DFT results

| crystal | system | method | remark | result |
|---|---|---|---|---|
| Cu on the Co site at the Σ3 (112)[11̄0] symmetric tilt GB in CaF₂-type CoSi₂ | solute coverage of 0.96 nm⁻² | PBEsol | not checked against measurements | lowest segregation energy relative to the same kind of site in bulk CoSi₂ (negative if bound) -0.22 eV |
| 2H-WSe₂ (space group P63/mmc) with Sb replacing 2.08% of the Se atoms (6.7×10²⁰ cm⁻³) | bulk layered host at its undoped r2SCAN+rVV10 lattice constants, regularly spaced neutral dopants, without spin-orbit effects | LAK on r2SCAN+rVV10 geometries | the same calculation in HSE06 missed its lab check | Drude optical mass parallel to c for the rigid valence bands of the undoped host with the same number of holes 1.14 m0; m_opt,⊥c of the pristine host under rigid-band hole doping to the same carrier concentration 0.730 m0 |